{"formula": "hydroxylated monoclinic ZrO₂(001) slab with 7.5 bridging OH per square nanometre", "case": "etch step *Zr + *OH + HF(g) + H2O(g) → *Zr-F + H2O(g) + H2O(g) (HF turning OH into H2O, with H2O as the proton's relay), lateral cell size: 1.07 nm²", "xc": "r2SCAN+rVV10", "remark": "not checked against measurements; a better way to the gas may need less; the barrier may be largely the molecule's release from another site", "overall barrier height (greatest energy of any state above any preceding one, desorption steps included) [eV]": 1.82}
{"formula": "inward diffusion of C at the Si-terminated C49-TiSi2(021) surface", "case": "axes a < c < b, 1.2 C atoms/nm², from its most stable site on the surface to that up to 2.37 Å deep", "xc": "BEEF-vdW on rescaled rev-vdW-DF2 geometries", "remark": "not checked against measurements; the real surface would probably be partly covered by its own adatoms", "overall barrier height excluding zero-point energy [eV]": 1.60}